Calculated properties

crystal, symmetry, case, method, result
SnMoO4, I41md, "neutral O vacancy, site 8b at 0 0.19 0.25, O-rich", r2SCAN, unrelaxed formation energy 4.83 eV; change of net moment 0.0 μB
CaMg2N2, P-3m1, "neutral Ca vacancy, Ca-rich", r2SCAN, unrelaxed formation energy 7.24 eV; change of net moment 0.0 μB
Sc4PtCu2Al, R-3m, "neutral Pt vacancy, Pt-rich", r2SCAN, unrelaxed formation energy 3.60 eV; change of net moment 0.0 μB
tetragonal MgMnGe, No. 129, "neutral manganese vacancy, Mn-rich", r2SCAN, unrelaxed formation energy 1.49 eV; change of net moment 3.7 μB
tetragonal ordered Ga0.5Al0.5Sb, No. 115, "neutral aluminum vacancy, Al-rich", r2SCAN+rVV10, unrelaxed formation energy 3.28 eV
La2Au4Ga3Al, P-4m2, "neutral Ga vacancy, site 2g at 0 0.5 0.87, Ga-rich", r2SCAN, unrelaxed formation energy 1.80 eV
orthorhombic Y3Pd5, No. 63, "neutral yttrium vacancy, Y-rich growth conditions, 4c site at fractional coordinates (0, 0.12, 0.25)", r2SCAN, unrelaxed formation energy 3.91 eV; change of net moment 0.0 μB
cubic SmScHgTl, No. 216, "neutral mercury vacancy, Hg-rich", r2SCAN, unrelaxed formation energy 1.46 eV; change of net moment without 4f moments 0.1 μB